First-principles data

Calculations on Mn5W4 in No. 164 with PBEsol yield a density of 14.39 g/cm³, a mean distance to the nearest neighbour of 2.501 Å, a lattice constant a of 4.177 Å, a lattice constant c of 7.716 Å and a mean distance from the Mn site to its 8 nearest neighbours of 2.577 Å.
Calculations on OsTeSe in No. 10 with PET-OMat-S (machine-learned potential) yield a shear modulus (Hill average) of 70.32 GPa, a Young's modulus (Hill average) of 177.8 GPa, a Poisson's ratio (Hill average) of 0.265, a longitudinal speed of sound in a polycrystal of 4.637 km/s, a transverse speed of sound in a polycrystal of 2.624 km/s and an elastic Debye temperature of 312.4 K.
Calculations on LiCuAg3Zn4 in No. 44 (+1.5% biaxial strain in the (010) plane) with r²SCAN yield a volume of 15.0 Å³/atom.
Calculations on ordered Zr2Zn0.5Cd0.5 in No. 129 with mBEEF (remark: doubtful: it includes the strain energy of another functional's geometry) yield a formation energy of -0.17 eV/atom.